Simulation summary

According to DFT-PBEsol, tetragonal NbCo2Ag in P4/mmm (P4/mmm atomic arrangement with 67% mixed pairs) has a near-Fermi-level density of states (DOS, window half-width ≈ 0.4 eV) of 0.466 states/eV per atom and a ΔE relative to the Fm-3m configuration of -9.362 meV/atom. According to DFT-HSE06, PtRu8 in I4/mmm has a near-Fermi-level density of states (DOS, window half-width ≈ 0.2 eV) of 0.817 states/eV per atom.